When Sb on Si's site in beta-Si3N4 (P63/m) (charge -1, Sb relaxed off the site, like an interstitial beside a vacancy, no free-carrier scattering, 1e20 defects/cm³, averaged over directions) is calculated with r2SCAN + T-matrix and Boltzmann transport (remark: this method missed its lab check on dopants that give free carriers; the defect's scattering is probably a little low; this method makes the pure crystal's conductivity far too high), the defect-induced thermal resistivity at 300 K is 11 m K/kW.